Computed values

Calculations on Al4Ca [I4/mmm] (0.2 at.% excess Al) with PBEsol + transition-state theory with r2SCAN vibrations (remark: the same calculation in r2SCAN missed its lab check on diffusion in compounds; a lower path may exist) yield a Arrhenius activation energy at 300 °C of the net-transport (not tracer) diffusivity of Ca (in the basal plane) of 2.01 eV, a log10 of the net-transport (not tracer) diffusivity of Ca in cm²/s at 100 °C (in the basal plane) of -34.7, a log10 of the net-transport (not tracer) diffusivity of Ca in cm²/s at 300 °C (in the basal plane) of -25.2 and a log10 of the net-transport (not tracer) diffusivity of Ca in cm²/s at 400 °C (in the basal plane) of -22.6.
With RPBE + transition-state theory with r2SCAN vibrations, we obtain for CaSi₂ [R-3m] (0.2 at.% excess Si) (remark: the same calculation in r2SCAN missed its lab check on diffusion in compounds; a lower path may exist) a Arrhenius activation energy at 300 °C of the net-transport (not tracer) diffusivity of Ca (along c) of 4.07 eV, a log10 of the net-transport (not tracer) diffusivity of Ca in cm²/s at 100 °C (along c) of -53.6, a log10 of the net-transport (not tracer) diffusivity of Ca in cm²/s at 300 °C (along c) of -34.4 and a log10 of the net-transport (not tracer) diffusivity of Ca in cm²/s at 400 °C (along c) of -29.1.